DFT results

[LDA] CaAl2B2O7 (#155) (remark: doubtful: it includes the strain energy of another functional's geometry): formation energy from the elements = -3.1 eV per atom
[HSE] Ba10CaLa (I4/mmm) (remark: doubtful: it relaxed to a cell whose proportions differ from the given one's by over 8%): formation energy from the elements = 0.1 eV per atom